Computed values

| compound | symmetry | case | theory | remark | result |
|---|---|---|---|---|---|
| α-Al2O3(0001) (hydroxylated, bridging OH: 15.3 nm⁻²) | - | gain peak (mostly the umbrella of CH3 bonded to Al; the lower in wavenumber of 2 such) in the infrared difference spectrum (after less before, reacting groups only, field normal to the surface, 20 cm-1 line width) of the step O-SiMe3* + Al2Me6 → O-Al2Me5* + SiMe4 (earlier: SiMe3(NMe2) binds at O-H and loses NMe2 as HNMe2), supercell cross-section 1.4 nm² | r²SCAN+rVV10 | not checked against measurements; the product may have lower forms | infrared intensity per cell of a single line as high as the gain peak 24 km/mol |
| 4H-SiC | - | complex formed by a Ge substitutional on Si and a C vacancy defect, at the h site of Si and the k site of C, spin moment 0 μB in charge state +2 and 1 μB in charge state +1 | DD-r²SCAN | such values missed their lab check | vertical optical emission energy, conduction band to defect, charge +2 before capture 1.25 eV; E_opt (vertical), electron photoionization to the conduction band from charge +1 2.38 eV; E_em for hole capture at q = +1 (vertical, if radiative) 1.12 eV; vertical optical ionization energy, hole to the valence band, initial charge state +2 2.25 eV |
| beta-Si3N4 | P6_3/m | complex formed by a Hf substitutional on Si and a N vacancy defect, charge 0, spin 1/2, on the N site with 3 Si at a mean 1.73 Å, about Cs symmetry, nucleus: Si with 3 N at 1.75 Å, 2.76 Å from the atom with the most spin | DD-PBE0 on HSE06 geometries | the isotropic part lacks core polarization | isotropic part of the ²⁹Si hyperfine tensor -352 MHz; ²⁹Si anisotropic hyperfine parameter b (with A∥ = a + 2b) -23.5 MHz |
| Cu | Fm-3m | adsorbed atomic Br on the (111) surface, unreconstructed, with the A step (close-packed, with a square microfacet), on the vicinal (557) surface with terraces 12.4 Å wide, one Br per 7.6 Å of step, with Br at the step, bonded to 2 Cu of the step's edge | r²SCAN+rVV10 on rescaled PBEsol geometries | not checked against measurements | E − E(most stable terrace site) -0.25 eV |
| F-terminated wurtzite ZnO(10-10) with 11.9 F/nm² | - | ligand transfer F* + HfCl4 → Cl* + HfFCl3, which hands Cl to a top Zn atom (originally bonded to 4 F and 1 O), 1.34 nm^2 surface supercell | transition-state theory on ωB97M-V//r²SCAN+rVV10 | r2SCAN+rVV10 missed its lab check on barriers; a higher saddle may lie on the way; the products lie above the transition state; the saddle may be that of another motion; the surface is metastable, as it has a lower form | log10 of the first-order rate constant in s⁻¹ for reaction of the adsorbed reactant at 150 °C 6.8; log10 of the first-order rate constant in s⁻¹ for reaction of the adsorbed reactant at 250 °C 8.0; log10 of the first-order rate constant in s⁻¹ for reaction of the adsorbed reactant at 350 °C 8.8 |
| (101)-oriented alpha-cristobalite SiO2 with a silanol number of 4.9 OH/nm2 (all single silanols) | - | reaction O-Si(SiCl3)Cl2* + H2 → O-SiH(SiCl3)Cl* + HCl (co-reactant's ligand exchange; following O-H* + Si2Cl6 → O-Si(SiCl3)Cl2* + HCl; the grafted Si is bonded to one O of the surface; SiCl3 = trichlorosilyl), slab area 1.63 nm² per cell | transition-state theory on RPBE//r²SCAN+rVV10 | r2SCAN+rVV10 missed its lab check on barriers | log10 reaction rate (s⁻¹ per free site, from the gas, 1 Torr, 100 °C) -25.8; log10 reaction rate (s⁻¹ per free site, from the gas, 1 Torr, 200 °C) -19.5; log10 reaction rate (s⁻¹ per free site, from the gas, 1 Torr, 300 °C) -15.4; log10 reaction rate (s⁻¹ per free site, from the gas, 1 Torr, 400 °C) -12.6 |
| trigonal Nb2N | P-31m | vacancy-mediated Zn diffusion, occupying the Nb lattice site, associated with a missing Nb atom | optB86b-vdW on r²SCAN geometries | not checked against measurements; activation energies built on it missed their lab check | activation energy for migration within the (001) plane 3.03 eV; upper limit on the migration energy for diffusion in all three dimensions 3.28 eV; highest saddle-point energy for solute jumps, relative to the most stable solute–vacancy pair 0.47 eV |
| bulk solid TiO2 | P42/mnm | etch reaction TiO2(s) + 4 iPrOH(g) → Ti(OiPr)4(g) + 2 H2O(g) | HSE06-D3(BJ)//r²SCAN+rVV10 | only r2SCAN+rVV10 has a lab check's verdict | overall reaction energy, normalized per atom removed 0.90 eV |
| amorphous In-Zn-O with In:Zn = 5:1 | - | O atom (neighbours In at 2.18 Å (which has 6 O), In at 2.25 Å (6 O), In at 2.25 Å (7 O), In at 2.28 Å (6 O)), quenched sample no. 6, free of defects, convolved with a 1 eV broadening function, energies calibrated on the observed peak of ZnO | r²SCAN with half a core hole | such values missed their lab check; a learned potential made the glass | leading-edge position of the O K-edge XAS at σ_abs = 0.25 Mb 531.36 eV; O K-edge absorption centroid position in the 528–548 eV window 538.40 eV; position of the 1st of 3 absorption peaks at the O K edge 533.1 eV; energy of the 2nd of 3 maxima in the oxygen K-edge X-ray absorption spectrum 538.3 eV; energy of the 3rd of 3 peaks in the O K-edge XAS spectrum 543.1 eV |
| fluorine-on-oxygen substitutional defect in Ga2O3 (amorphous) | - | - | hybrid DFT (HSE06) | a learned potential made the glass; not checked against measurements | standard deviation over sites of the Fermi level, counted upwards from the conduction band minimum, at which the ion takes two electrons and parts into a neutral O vacancy and a distant ion (charge +1) 0.22 eV |
| HfZrO4 | Pc | complex formed by a Si substitutional on Hf and a Sr substitutional on Hf, polar orthorhombic phase, Hf and Zr in alternate (001) planes, charge -1, spin 1/2, about C1 symmetry, nucleus: Si with 4 O at 1.66 to 1.68 Å, part of the defect, 3.02 Å from the atom with the most spin | hybrid DFT (HSE06) | this charge is never the stable one | atomic spin population (Voronoi partitioning) -0.002 electrons; local s-channel spin population (PAW-sphere projection) -0.002 electrons; N_p↑ − N_p↓ in the atom's PAW sphere -0.003 electrons; d-orbital spin population in the atom's PAW sphere 0.002 electrons |
| gaseous MoOCl(OiPr) | - | name: chloro(isopropoxo)oxomolybdenum | CCSD(T)//ωB97X-D3(BJ) | not checked against measurements | vertical ionization energy 8.26 eV; adiabatic IP 7.91 eV; vertical electron affinity 1.38 eV; adiabatic electron affinity E_ea 1.57 eV; anion VDE 1.67 eV |
| thermal Ir ALD (CpIr(COD) + N2H4) on Ir(211) | - | doses: 10 Pa for 2 s then 100 Pa for 10 s, with 5 s purges, cod: 1,5-cyclooctadiene | a mean-field microkinetic model on optB88-vdW//rev-vdW-DF2 (worse than guessing on published processes) | this model missed its lab check; every site acts as a step edge in the model; the precursor already loosens a ligand as it lands; the model has no sink for the precursor's carbon, so any that stays limits growth; self-limited growth | net Ir atom uptake per ALD cycle at 400 °C 1.6 atoms/nm² |
| HfO2 | Pca21 | Ta on Hf's site next to interstitial H, charge -1, spin 1/2, about C1 symmetry, nucleus: Ta with 1 H at 1.82 Å and 7 O at 2.02 to 2.73 Å, part of the defect and with the most spin | hybrid DFT (HSE06) | transition-metal guests' couplings missed their lab check; the electron may be partly the host's own; the orbital term is left out, and may be large; the isotropic part lacks core polarization; in a test radical the isotropic part was over 25% off the all-electron value | A_dip(¹⁸¹Ta) (A∥ = A_iso + 2A_dip) 53.3 MHz |
| vapor-phase ligand metathesis of PtCl2(CO)2 with GeH4 giving PtHCl(CO)2 and GeH3Cl | - | - | PBE0-D3(BJ)//ωB97X-D3(BJ) | not checked against measurements | enthalpy of the singlet transition state for step 2 of 2 relative to the separated reactants at 298 K 93.9 kJ mol⁻¹ |
| cubic BN | - | P interstitial migration, path: the lowest for long-range travel, charge +1 | DFT (PBEsol) | not checked against measurements | migration energy 3.71 eV |